Q: What does r²SCAN give for an Y atom inserted into amorphous WSi₂ (inserted into the largest voids, then relaxed, average over sites) (remark: a learned potential made the glass)?
A: The Bader charge of Y at the transition state of the easiest hop is 1.58 e, the Bader atomic volume of Y at the saddle point of the lowest-barrier jump is 14.3 Å3, the Y magmom at the transition state of the easiest hop is 0 μB and the NN distance of Y (saddle point, lowest-barrier hop) is 2.66 Å.

Q: What does r²SCAN give for the Y-Al pair (Y_Ge–Al_Ge) in α-quartz GeO₂ (charge 0, atom: Y with 7 O at 2.05 to 2.64 Å, part of the defect)?
A: The ground-state partial charge on yttrium from Bader analysis is 2.26 e.